r2SCAN+rVV10 run on GaAlAs2 in P3m1, no. 156 finished: mass density = 4.53 g/cc, E_hull (compound itself excluded from the hull) = 1 meV atom⁻¹, E_coh per atom = 3.75 eV per atom
r2SCAN+rVV10, averaged at 300 K run on CsSbO2 in C2/c finished: avg. m_h* = 3.48 m_0
DFT-r2SCAN run on Hf2TaGe2 in P4/mbm, no. 127 finished: net magnetization = 0.00 μB per atom
DFT-r2SCAN run on Li2PdCd in Fm-3m, no. 225 finished: solar absorptance α_s (flat surface) = 18 %, −Re(ε)/Im(ε) at a wavelength of 633 nm = 3.69, reflectivity R(λ = 633 nm) = 88 %, T_vis (daylight, 10 nm thick film) = 48 %, reflectance difference between polarizations at 633 nm = 0 points, E_p,mid/E_p,max of the three principal plasma energies = 1
DFT-r2SCAN run on Nb4C3 in Pm-3m, no. 221 finished: average volume per atom = 12.6 Å^3/atom
DFT-PBEsol run on Ba2LaVO6 in Cmc2_1, no. 36 finished: mass density = 5.20 g/cc
DFT-r2SCAN run on tantalum trioxide in Pm-3m, no. 221 finished: average volume per atom = 15.1 Å^3/atom
DFT-r2SCAN run on Mn2SeS in P63/mmc finished: average volume per atom = 18.5 Å^3/atom